Pt6Al3In5Si (R3) was studied in LDA (remark: doubtful: it includes the strain energy of another functional's geometry), where its ΔH_mix relative to Pt6In8Si (R-3) and Pt6Al8Si (R-3) equals 59.78 meV atom⁻¹.